1. gaseous HfMe(NMe2), name: (dimethylamido)(methyl)hafnium: ωB97M-V//ωB97X-D3(BJ) (remark: the spin-orbit correction may lower a closed shell slightly too much) change in the cation's energy on relaxing from the neutral's geometry -0.22 eV
2. gaseous MoCpH, name: (cyclopentadienyl)hydridomolybdenum: ωB97M-V//ωB97X-D3(BJ) (remark: a ground state's spin is unsure) change in the cation's energy on relaxing from the neutral's geometry -0.35 eV, change in the anion's energy on relaxing from the neutral's geometry -0.26 eV
3. gaseous MoMeCl, name: chloro(methyl)molybdenum: ωB97M-V//ωB97X-D3(BJ) change in the cation's energy on relaxing from the neutral's geometry -0.13 eV, change in the anion's energy on relaxing from the neutral's geometry -0.60 eV
4. gaseous SiFCl3, name: trichlorofluorosilane: ωB97M-V//ωB97X-D3(BJ) change in the cation's energy on relaxing from the neutral's geometry -0.47 eV
5. gaseous GeCl4(NH3), name: amminetetrachlorogermanium: ωB97M-V//ωB97X-D3(BJ) (remark: DFT may falsely share the charge between the ion's pieces) change in the cation's energy on relaxing from the neutral's geometry (the cation is in loosely held pieces) -1.23 eV
6. gaseous SeH(OMe), name: hydrido(methoxo)selenium: ωB97M-V//ωB97X-D3(BJ) change in the cation's energy on relaxing from the neutral's geometry -0.55 eV
7. gaseous Si(nBu)Cl3, name: butyltrichlorosilane: ωB97M-V//ωB97X-D3(BJ) change in the cation's energy on relaxing from the neutral's geometry -0.83 eV
8. gaseous Rh(acac)2, name: bis(acetylacetonato)rhodium: ωB97M-V//ωB97X-D3(BJ) (remark: a ground state's spin is unsure) change in the cation's energy on relaxing from the neutral's geometry -0.31 eV
9. gaseous MoCl4(OEt), name: tetrachloro(ethoxo)molybdenum: ωB97M-V//ωB97X-D3(BJ) (remark: the ion is at best metastable) change in the cation's energy on relaxing from the neutral's geometry -0.34 eV
10. gaseous Si(nBu)F2, name: butyldifluorosilicon: ωB97M-V//ωB97X-D3(BJ) change in the cation's energy on relaxing from the neutral's geometry -1.51 eV, change in the anion's energy on relaxing from the neutral's geometry -0.69 eV
11. gaseous ZrF3Cl, name: chlorotrifluorozirconium: ωB97M-V//ωB97X-D3(BJ) change in the cation's energy on relaxing from the neutral's geometry -0.68 eV
12. gaseous Ta(NEt)Br3, name: tribromo(ethylimido)tantalum: ωB97M-V//ωB97X-D3(BJ) change in the cation's energy on relaxing from the neutral's geometry -0.44 eV, change in the anion's energy on relaxing from the neutral's geometry -0.40 eV
13. gaseous AlF3(py), name: trifluoro(pyridine)aluminium: ωB97M-V//ωB97X-D3(BJ) change in the cation's energy on relaxing from the neutral's geometry -0.33 eV, change in the anion's energy on relaxing from the neutral's geometry -0.37 eV
14. gaseous PCl5, name: phosphorus pentachloride: ωB97M-V//ωB97X-D3(BJ) change in the cation's energy on relaxing from the neutral's geometry (the cation is in loosely held pieces) -1.81 eV, change in the anion's energy on relaxing from the neutral's geometry -1.31 eV
15. gaseous PCl2(SMe), name: dichloro(methanethiolato)phosphine: ωB97M-V//ωB97X-D3(BJ) change in the cation's energy on relaxing from the neutral's geometry -0.72 eV
16. gaseous PtCl(CO)2, name: dicarbonylchloroplatinum: ωB97M-V//ωB97X-D3(BJ) change in the cation's energy on relaxing from the neutral's geometry -0.37 eV, change in the anion's energy on relaxing from the neutral's geometry -0.79 eV
17. gaseous WCp, name: (cyclopentadienyl)tungsten: ωB97M-V//ωB97X-D3(BJ) (remark: a ground state's spin is unsure; a structure keeps a stray imaginary mode; the ion may have a lower form) change in the cation's energy on relaxing from the neutral's geometry -0.05 eV
18. gaseous SnH3(NMe2), name: (dimethylamido)trihydridotin: ωB97M-V//ωB97X-D3(BJ) change in the cation's energy on relaxing from the neutral's geometry -0.61 eV
19. gaseous SbClBr, name: bromochloroantimony: ωB97M-V//ωB97X-D3(BJ) change in the cation's energy on relaxing from the neutral's geometry -0.10 eV
20. gaseous WF6(NHMe2), name: (dimethylamine)hexafluorotungsten: ωB97M-V//ωB97X-D3(BJ) change in the cation's energy on relaxing from the neutral's geometry (the cation is in loosely held pieces) -3.03 eV, change in the anion's energy on relaxing from the neutral's geometry (the anion is in loosely held pieces) -0.78 eV
21. gaseous CrBr4, name: chromium tetrabromide: ωB97M-V//ωB97X-D3(BJ) (remark: a ground state's spin is unsure; spin-contaminated) change in the cation's energy on relaxing from the neutral's geometry -0.14 eV
22. gaseous GeCl3I, name: trichloroiodogermane: ωB97M-V//ωB97X-D3(BJ) change in the cation's energy on relaxing from the neutral's geometry -0.42 eV, change in the anion's energy on relaxing from the neutral's geometry -1.18 eV
23. gaseous RuO3F2, name: difluorotrioxoruthenium: ωB97M-V//ωB97X-D3(BJ) (remark: spin-contaminated) change in the cation's energy on relaxing from the neutral's geometry (the cation is rearranged) -3.16 eV, change in the anion's energy on relaxing from the neutral's geometry -0.29 eV
24. gaseous TaCl4(StBu), name: (tert-butanethiolato)tetrachlorotantalum: ωB97M-V//ωB97X-D3(BJ) change in the cation's energy on relaxing from the neutral's geometry -1.14 eV, change in the anion's energy on relaxing from the neutral's geometry -0.25 eV